Simulation summary

1. ScPdAg [Cmcm]: DFT-r2SCAN real relative permittivity (n² − k²) at 633 nm -3.8, imaginary part of the relative permittivity at 633 nm 15
2. Sn$_6$SbAs$_2$Te$_3$ [C2/m]: r2SCAN+rVV10 real relative permittivity (n² − k²) at 633 nm -21, imaginary part of the relative permittivity at 633 nm 35
3. WFe$_2$ [Fd$\bar{3}$m]: DFT-r2SCAN real relative permittivity (n² − k²) at 633 nm 10, imaginary part of the relative permittivity at 633 nm 31
4. Mg$_2$Ag$_2$Au [C2/m]: DFT-r2SCAN real relative permittivity (n² − k²) at 633 nm -13, imaginary part of the relative permittivity at 633 nm 11
5. CaYPd$_5$Ge$_2$ [P4/mmm]: DFT-r2SCAN real relative permittivity (n² − k²) at 633 nm -10, imaginary part of the relative permittivity at 633 nm 15
6. CeFeH5 [Immm]: DFT-r2SCAN real relative permittivity (n² − k²) at 633 nm 6.0, imaginary part of the relative permittivity at 633 nm 7.0
7. ordered Mg$_{0.875}$Zn$_{0.125}$ [I4/mmm]: DFT-r2SCAN real relative permittivity (n² − k²) at 633 nm -32, imaginary part of the relative permittivity at 633 nm 9.5
8. TiPd12Al3 [P4/mmm]: DFT-r2SCAN real relative permittivity (n² − k²) at 633 nm -4.0, imaginary part of the relative permittivity at 633 nm 36
9. ThPdIn [P-62m]: DFT-r2SCAN real relative permittivity (n² − k²) at 633 nm -0.57, imaginary part of the relative permittivity at 633 nm 27
10. Ag$_{14}$InBi [P4/mmm]: DFT-r2SCAN real relative permittivity (n² − k²) at 633 nm -19, imaginary part of the relative permittivity at 633 nm 11
11. BaBi$_2$ [C2/m]: r2SCAN+rVV10 real relative permittivity (n² − k²) at 633 nm 1.5, imaginary part of the relative permittivity at 633 nm 14
12. La2Pt6P [C2/m]: DFT-r2SCAN real relative permittivity (n² − k²) at 633 nm -1.2, imaginary part of the relative permittivity at 633 nm 21
13. Nb2CSe [P63/mmc]: DFT-r2SCAN real relative permittivity (n² − k²) at 633 nm -4.6, imaginary part of the relative permittivity at 633 nm 21
14. Ca$_2$Pd$_3$Sn$_2$ [R3m]: DFT-r2SCAN real relative permittivity (n² − k²) at 633 nm 0.51, imaginary part of the relative permittivity at 633 nm 8.2
15. LaY$_2$Cu [P4mm]: DFT-r2SCAN real relative permittivity (n² − k²) at 633 nm -5.3, imaginary part of the relative permittivity at 633 nm 14
16. VRhAl$_2$ [P4/mmm]: DFT-r2SCAN real relative permittivity (n² − k²) at 633 nm -0.41, imaginary part of the relative permittivity at 633 nm 25